First-principles data

Compound & Space group & Functional & Result \\
\hline
Sn3Nb2Sc4C3 & No. 15 & r2SCAN & EFG V_zz (Nb) 5.97 ×10²¹ V/m²; η_Q(Nb) 0.41; abs(C_Q) for Nb 46.2 MHz; highest zero-field quadrupole resonance frequency of the Nb nuclei 7.59 MHz \\
AgRh2Mg6 & No. 136 & r2SCAN & EFG V_zz (Rh) -0.52 ×10²¹ V/m²; η_Q(Rh) 0.59; EFG V_zz (Ag) 5.82 ×10²¹ V/m²; η_Q(Ag) 0.17 \\
CeRb4O4 & No. 2 & r2SCAN & EFG V_zz (Ce) -10.8 ×10²¹ V/m²; η_Q(Ce) 0.57 \\
Mn2La3Si2N3 & No. 139 & r2SCAN & EFG V_zz (Mn) 2.60 ×10²¹ V/m²; η_Q(Mn) 0.38; abs(C_Q) for Mn 20.7 MHz; highest zero-field quadrupole resonance frequency of the Mn nuclei 6.05 MHz; EFG V_zz (Si) -1.73 ×10²¹ V/m²; η_Q(Si) 0.51 \\
Sr6As3N & No. 14 & r²SCAN+rVV10 & EFG V_zz (N) 1.23 ×10²¹ V/m²; η_Q(N) 0.74; abs(C_Q) for N 0.609 MHz; highest zero-field quadrupole resonance frequency of the N nuclei 0.570 MHz \\
Cu4HfY2Ge4 & No. 71 & r2SCAN & EFG V_zz (Y) 2.27 ×10²¹ V/m²; η_Q(Y) 0.33; EFG V_zz (Hf) -8.31 ×10²¹ V/m²; η_Q(Hf) 0.74; abs(C_Q) for Hf 677 MHz; highest zero-field quadrupole resonance frequency of the Hf nuclei 137 MHz \\
AgCu2SnF8 & C2/m & r²SCAN+U & EFG V_zz (Ag) -9.38 ×10²¹ V/m²; η_Q(Ag) 0.60; EFG V_zz (Cu) 10.1 ×10²¹ V/m²; η_Q(Cu) 0.25; abs(C_Q) for Cu 53.6 MHz; highest zero-field quadrupole resonance frequency of the Cu nuclei 27.1 MHz \\
SnMg5Ca6 & No. 65 & r2SCAN & EFG V_zz (Sn) -2.64 ×10²¹ V/m²; η_Q(Sn) 0.09 \\
BiRuAsO & No. 129 & r2SCAN & EFG V_zz (O) -1.56 ×10²¹ V/m²; η_Q(O) 0.00; abs(C_Q) for O 0.963 MHz; highest zero-field quadrupole resonance frequency of the O nuclei 0.289 MHz \\
1T-MnLi2O2 & - & r²SCAN+U & EFG V_zz (Li) 0.072 ×10²¹ V/m²; η_Q(Li) 0.04; abs(C_Q) for Li 0.069 MHz; highest zero-field quadrupole resonance frequency of the Li nuclei 0.035 MHz; EFG V_zz (Mn) -0.29 ×10²¹ V/m²; η_Q(Mn) 0.33 \\
Tl6PoO6 & No. 148 & r2SCAN & EFG V_zz (Tl) 21.8 ×10²¹ V/m²; η_Q(Tl) 0.86; EFG V_zz (Po) 2.03 ×10²¹ V/m²; η_Q(Po) 0.00; EFG V_zz (O) 10.3 ×10²¹ V/m²; η_Q(O) 0.11 \\
CrMo4V5 & No. 123 & r2SCAN & EFG V_zz (Cr) -1.25 ×10²¹ V/m²; η_Q(Cr) 0.00; abs(C_Q) for Cr 4.54 MHz; highest zero-field quadrupole resonance frequency of the Cr nuclei 2.27 MHz \\
ThLa2S5 & No. 62 & r2SCAN & EFG V_zz (La) 7.43 ×10²¹ V/m²; η_Q(La) 0.57; abs(C_Q) for La 37.0 MHz; highest zero-field quadrupole resonance frequency of the La nuclei 7.66 MHz; EFG V_zz (Th) 13.7 ×10²¹ V/m²; η_Q(Th) 0.61 \\
C18H12CuKN2O2 & No. 2 & r²SCAN+rVV10 & EFG V_zz (K) 2.43 ×10²¹ V/m²; η_Q(K) 0.85; abs(C_Q) for K 3.54 MHz; highest zero-field quadrupole resonance frequency of the K nuclei 1.97 MHz; EFG V_zz (Cu) -6.29 ×10²¹ V/m²; η_Q(Cu) 0.64 \\
ScCo2La3O9 & No. 164 & r²SCAN+U & EFG V_zz (Co) -0.098 ×10²¹ V/m²; η_Q(Co) 0.00; abs(C_Q) for Co 0.998 MHz; highest zero-field quadrupole resonance frequency of the Co nuclei 0.214 MHz; EFG V_zz (Sc) -0.59 ×10²¹ V/m²; η_Q(Sc) 0.00 \\
HfSc3Ag3Te8 & No. 166 & r²SCAN+rVV10 & EFG V_zz (Ag) 0.58 ×10²¹ V/m²; η_Q(Ag) 0.78; EFG V_zz (Sc) -0.57 ×10²¹ V/m²; η_Q(Sc) 0.13; abs(C_Q) for Sc 3.02 MHz; highest zero-field quadrupole resonance frequency of the Sc nuclei 0.646 MHz \\
TiNbCuAu & P4mm & r2SCAN & EFG V_zz (Ti) 1.57 ×10²¹ V/m²; η_Q(Ti) 0.00; abs(C_Q) for Ti 9.37 MHz; highest zero-field quadrupole resonance frequency of the Ti nuclei 2.01 MHz; EFG V_zz (Nb) 3.87 ×10²¹ V/m²; η_Q(Nb) 0.00 \\
MgCN2 & P63/mmc & r2SCAN & EFG V_zz (N) 1.98 ×10²¹ V/m²; η_Q(N) 0.00; abs(C_Q) for N 0.977 MHz; highest zero-field quadrupole resonance frequency of the N nuclei 0.733 MHz \\
InScCa2O & No. 123 & r2SCAN & EFG V_zz (O) 2.49 ×10²¹ V/m²; η_Q(O) 0.00; abs(C_Q) for O 1.54 MHz; highest zero-field quadrupole resonance frequency of the O nuclei 0.462 MHz \\
Zn4FeSc & No. 216 & r2SCAN & EFG V_zz (Zn) -0.49 ×10²¹ V/m²; η_Q(Zn) 0.60; abs(C_Q) for Zn 1.46 MHz; highest zero-field quadrupole resonance frequency of the Zn nuclei 0.412 MHz \\
Mg2Ag7Sn2Bi & Cmmm & r2SCAN & EFG V_zz (Mg) 0.96 ×10²¹ V/m²; η_Q(Mg) 0.34; abs(C_Q) for Mg 4.61 MHz; highest zero-field quadrupole resonance frequency of the Mg nuclei 1.35 MHz; EFG V_zz (Sn) 5.85 ×10²¹ V/m²; η_Q(Sn) 0.89 \\
Rh4Zr3Ge2Si2 & No. 71 & r2SCAN & EFG V_zz (Rh) -4.09 ×10²¹ V/m²; η_Q(Rh) 0.89; EFG V_zz (Ge) 8.87 ×10²¹ V/m²; η_Q(Ge) 0.45; abs(C_Q) for Ge 42.1 MHz; highest zero-field quadrupole resonance frequency of the Ge nuclei 6.89 MHz \\
Pt12SrB6 & No. 166 & r2SCAN & EFG V_zz (Sr) -2.04 ×10²¹ V/m²; η_Q(Sr) 0.00; abs(C_Q) for Sr 15.0 MHz; highest zero-field quadrupole resonance frequency of the Sr nuclei 2.50 MHz; EFG V_zz (B) 1.77 ×10²¹ V/m²; η_Q(B) 0.00 \\
CuPtPd & No. 107 & r2SCAN & EFG V_zz (Pd) -0.43 ×10²¹ V/m²; η_Q(Pd) 0.00; abs(C_Q) for Pd 6.83 MHz; highest zero-field quadrupole resonance frequency of the Pd nuclei 2.05 MHz; EFG V_zz (Cu) -0.77 ×10²¹ V/m²; η_Q(Cu) 0.00 \\